With rev-vdW-DF2, we obtain for the band of the Si-Cl stretch of Cl bonded to Si (mixed with the motion of the slab's own bonds; one mode per cell) at the reacting site before the step Cl* + H* → HCl(g) (at two bonded surface atoms (Si-Cl and Si-H)) on H-terminated Si(110) (apart from the reaction site) (1.3 nm² cell) a harmonic wavenumber of 488 cm-1.
Calculations on the band of the antisymmetric N-C stretch of CH3 bonded to N (mixed with the skeletal bend at Al bonded to N and three O; one mode per cell) at the reacting site after the step SiMe3(NMe2) → SiMe3* + NMe2* on bare α-Al2O3(0001) (1.4 nm² cell) with r²SCAN+rVV10 (remark: such values missed their lab check in r2SCAN+rVV10; the product may have lower forms) yield a harmonic wavenumber of 1176 cm-1 and a harmonic band position after H → D exchange of 1173 cm-1.
With PBEsol at r²SCAN's lattice, we obtain for the (Ge(Si) + H(i)) complex in beta-Si3N4 (charge +1, C1 symmetry, local vibrational mode: the 2nd highest of 4, a bend or wag of H across its bond to N) a harmonic wavenumber of 1355 cm-1.
Calculations on a gain peak (mostly the bend of NH bonded to Hf and Si) in the infrared difference spectrum (after less before, reacting groups only, field normal to the surface, 20 cm-1 line width) of the step N-H* + HfCl4 → N-HfCl3* + HCl on α-cristobalite SiO2(101) with a surface NH2 density of 4.9 nm⁻² (1.6 nm² cell) with r²SCAN+rVV10 (remark: such values missed their lab check in r2SCAN+rVV10; one of several forms of this termination; the product may have lower forms) yield a harmonic wavenumber of 1121 cm-1.